Simulation summary

rhombohedral MgGaF$_{3}$ in R3m; DFT (r2SCAN); density 3.89 g/cm³; cohesive energy 4.32 eV/atom
CsLi2(OH)3 in P21/m; DFT (r2SCAN); density 3.22 g/cm³; energy above competing phases -21 meV/atom; cohesive energy 3.74 eV/atom
Ni3Sb2Se2 in C2/m; DFT (r2SCAN); density 7.66 g/cm³; energy above competing phases 46 meV/atom; cohesive energy 3.71 eV/atom; states at Fermi level 0.60 per eV per atom
trigonal YZr$_{2}$Mo$_{6}$ in P$\bar{3}$m1; DFT-PBE; density 8.30 g/cm³; energy above competing phases 43 meV/atom; cohesive energy 6.10 eV/atom; states at Fermi level 0.72 per eV per atom
NaYO2 in R-3m; DFT (r2SCAN); density 4.34 g/cm³; cohesive energy 5.76 eV/atom
orthorhombic Ba$_{2}$Pt in Cmcm; DFT-PBE; density 6.32 g/cm³; energy above competing phases 90 meV/atom; cohesive energy 3.63 eV/atom; states at Fermi level 0.44 per eV per atom
orthorhombic NiRh$_{2}$Sb$_{2}$Te$_{4}$ in Pmn2$_{1}$; DFT (r2SCAN); density 8.11 g/cm³; cohesive energy 3.69 eV/atom; states at Fermi level 0.484 per eV per atom
rhombohedral Li$_{2}$PbMoO$_{6}$ in R3; r²SCAN+rVV10; density 6.37 g/cm³; energy above competing phases 82 meV/atom; cohesive energy 4.80 eV/atom